First-principles data

W (tungsten) [Im-3m], substitutional Zn on the W site at the 1/2⟨111⟩ edge dislocation, Burgers vector 1/2⟨111⟩, line along ⟨112⟩, glide plane (110), one defect per 7.7 Å of line; GGA-PBEsol; distance of its best site from the core's centre: 0.7 Å